First-principles data

Sr₃MgPtO₆ (#167) | PBE (remark: doubtful) | hole mass (harmonic mean over directions): 1.835 m_e
Zn₃SSeTe (#156), (0001) in-plane biaxial strain of -1.5% | MACE-MPA-0 (machine-learned potential) | volume: 24 Å³/atom
Ti₆PtPd (#123) | SevenNet-0 (machine-learned potential) | energy of formation: -0.5 eV/atom
KO₄I (#216) | PBE+D3 | mean electron mass: 0.57 m_e